{"formula": "amorphous HfO2 with 6.7 OH/nm²", "case": "reaction [C7H5O2]* + HfCl4 → Cl* + [C7H5O2]HfCl3* at a full inhibitor layer of benzoic acid (bound by PhCOOH + OH* → C7H5O2* + H2O; 5.0 per nm²), 1.19 nm² cell", "xc": "HSE06-D3(BJ)//r2SCAN+rVV10", "remark": "not checked against measurements; from a constrained structure, not a true saddle; one patch of a glass that a learned potential made", "ΔE_TS (vs. separated reactants) [eV]": 3.05, "transition-state energy relative to the adsorbed state [eV]": 3.59}
{"formula": "O-terminated TiN(111) (a complete O layer on the sites of the next N layer, H on a third of the O) carrying the product of O-H* + MoOCl4 → O-MoOCl3* + HCl", "case": "reaction MoOCl3* + H2 → MoHOCl2* + HCl, 0.93 nm² cell", "xc": "RPBE//r2SCAN+rVV10", "remark": "not checked against measurements; the precursor's own reaction is doubtful; the reference surface relaxed to a lower form", "ΔE_TS (vs. separated reactants) [eV]": 1.19, "ΔE_r for forming the adsorbed products from the non-interacting reactants [eV]": 0.57, "net reaction energy with reactants and products at infinite separation [eV]": 0.64, "by-product desorption energy [eV]": 0.07}
{"formula": "methylated amorphous SiO2 (a model of SiOCH), with 2.8 Si-CH3 and 1.4 OH per nm², carrying the product of O-H* + CoCp(CO)2 → O-Co(CO)2* + CpH", "case": "reaction Co(CO)2* + H2 → CoH(CO)2* + H* (with that H on an atom that held the fragment), 1.45 nm² cell", "xc": "HSE06-D3(BJ)//r2SCAN+rVV10", "remark": "not checked against measurements; a structure isn't fully relaxed; one patch of a glass that a learned potential made; the slab may have a lower form", "ΔE_TS (vs. separated reactants) [eV]": 0.24, "ΔE_r for forming the adsorbed products from the non-interacting reactants [eV]": -0.20}
{"formula": "bare Cu(111)", "case": "reaction [C6H5N]H* + Cu(hfac)2 → [C6H5N]Cu(hfac)* + Hhfac (Cu(hfac)2 = bis(hexafluoroacetylacetonato)copper) at a full inhibitor layer of aniline (bound by aniline → C6H6N* + ½ H2; 5.4 per nm²), 1.48 nm² cell", "xc": "optB88-vdW//r2SCAN+rVV10", "remark": "not checked against measurements; a lower path may exist; from a constrained structure, not a true saddle", "ΔE_TS (vs. separated reactants) [eV]": 4.99}
{"formula": "clean Mo(110)", "case": "reaction MoCl5 → MoCl4* + Cl* at a full inhibitor layer of FC6H4NH2 (bound by FC6H4NH2 → C6H5NF* + ½ H2; 2.6 per nm²), less one molecule per cell,, 1.54 nm² cell", "xc": "rev-vdW-DF2//r2SCAN+rVV10", "remark": "not checked against measurements; its electronic state is in doubt", "ΔE_TS (vs. separated reactants) [eV]": -4.42, "transition-state energy relative to the adsorbed state [eV]": 0.34}
{"formula": "clean W(110)", "case": "reaction MoO2Cl2 → MoO2Cl* + Cl* at a full inhibitor layer of aniline (bound by aniline → C6H6N* + ½ H2; 2.7 per nm²), less one molecule per cell,, 1.48 nm² cell", "xc": "r2SCAN+rVV10", "remark": "not checked against measurements", "ΔE_TS (vs. separated reactants) [eV]": -5.30, "transition-state energy relative to the adsorbed state [eV]": 0.43, "ΔE_r for forming the adsorbed products from the non-interacting reactants [eV]": -5.44}
{"formula": "amorphous Al2O3 with 7.2 OH/nm²", "case": "reaction O-H* + SiCl4 → O-SiCl3* + HCl, 1.11 nm² cell", "xc": "r2SCAN+rVV10", "remark": "this method missed its lab check on barriers; a lower path may exist; an adduct forms first, over the path's highest saddle; one patch of a glass that a learned potential made; other bonds change too; the slab has a lower form", "transition-state energy (relative to the separated reactants, after an earlier step) [eV]": -0.72}
{"formula": "clean Ru(0001)", "case": "reaction Ru(tmm)(CO)3 → Ru(tmm)(CO)2* + CO* (Ru(tmm)(CO)3 = tricarbonyl(trimethylenemethane)ruthenium) at a full inhibitor layer of dichlorodimethylsilane (bound by SiMe2Cl2 → SiC2H5Cl2* + ½ H2; 2.5 per nm²), less one molecule per cell,, 1.57 nm² cell", "xc": "rev-vdW-DF2//r2SCAN+rVV10", "remark": "not checked against measurements; the inhibitors move aside, over an unknown barrier", "ΔE_TS (vs. separated reactants) [eV]": -3.43, "transition-state destabilization by the inhibitor (positive if raised), inhibited minus uninhibited surface at their respective best sites [eV]": -0.09, "ΔE_r for forming the adsorbed products from the non-interacting reactants [eV]": -3.52}
{"formula": "disordered RuO2 adlayer on Ru(0001) with surface OH coverage of 3.8 per nm² (model of native RuOx on Ru)", "case": "reaction Ru(chd)(CO)3 → Ru(CO)3* + chd* (Ru(chd)(CO)3 = tricarbonyl(1,3-cyclohexadiene)ruthenium), 1.57 nm² cell", "xc": "rev-vdW-DF2//r2SCAN+rVV10", "remark": "r2SCAN+rVV10 missed its lab check on barriers; its electronic state is in doubt; one patch of a glass that a learned potential made; the saddle may be that of another motion", "ΔE_TS (vs. separated reactants) [eV]": 0.86}
{"formula": "amorphous InGaZnO4 with 6.9 OH/nm²", "case": "reaction O-H* + Hf(OtBu)4 → O-Hf(OtBu)3* + tBuOH (Hf(OtBu)4 = tetrakis(tert-butoxo)hafnium), 2.33 nm² cell", "xc": "r2SCAN+rVV10", "remark": "this method missed its lab check on barriers; one patch of a glass that a learned potential made; the slab has a lower form", "ΔE_TS (vs. separated reactants) [eV]": -2.48}
{"formula": "NH2/NH-terminated amorphous Si3N4 (4.3 NH2/nm², 4.3 NH/nm²)", "case": "reaction [C8H18O3P]* + Ru(tmm)(CO)3 → [C8H18O3P]Ru(tmm)(CO)2* + CO (Ru(tmm)(CO)3 = tricarbonyl(trimethylenemethane)ruthenium) at a full inhibitor layer of octylphosphonic acid (bound by OctPO3H2 + NH2* → PC8H18O3* + NH3; 4.3 per nm²), less one molecule per cell,, 1.16 nm² cell", "xc": "HSE06-D3(BJ)//r2SCAN+rVV10", "remark": "not checked against measurements; a lower path may exist; a structure isn't fully relaxed; energies may be too low, as the slab itself rearranged; from a constrained structure, not a true saddle; its edge-sharing tetrahedra may be unusually reactive; one patch of a glass that a learned potential made; the reference layer relaxed to a lower form; the slab has a lower form", "ΔE_TS (vs. separated reactants) [eV]": 4.65, "transition-state energy relative to the adsorbed state [eV]": 5.33}
{"formula": "clean Pt(111)", "case": "reaction [C4H10O3P]* + Ru(tmm)(CO)3 → [C4H10O3P]Ru(tmm)(CO)2* + CO (Ru(tmm)(CO)3 = tricarbonyl(trimethylenemethane)ruthenium) at a full inhibitor layer of butylphosphonic acid (bound by BuPO3H2 → PC4H10O3* + ½ H2; 4.8 per nm²), less one molecule per cell,, 1.67 nm² cell", "xc": "optB88-vdW//r2SCAN+rVV10", "remark": "not checked against measurements; from a constrained structure, not a true saddle; the reference layer relaxed to a lower form", "ΔE_TS (vs. separated reactants) [eV]": 0.96, "transition-state energy relative to the adsorbed state [eV]": 1.86}
{"formula": "wurtzite ZnO(0001) surface hydroxylated with 5.6 OH/nm² at bridging sites", "case": "reaction Ru(tmm)(CO)3 → RuC7H6O3* (in which the surface's O-H bond parts; Ru(tmm)(CO)3 = tricarbonyl(trimethylenemethane)ruthenium) at a full inhibitor layer of (dimethylamino)trimethylsilane (bound by SiMe3(NMe2) + H* → SiC3H9* + C2H7N; 2.8 per nm²), less one molecule per cell,, 1.44 nm² cell", "xc": "HSE06-D3(BJ)//r2SCAN+rVV10", "remark": "not checked against measurements; the polar slab has an unscreened field", "ΔE_TS (vs. separated reactants) [eV]": -0.16, "transition-state energy relative to the adsorbed state [eV]": 0.70}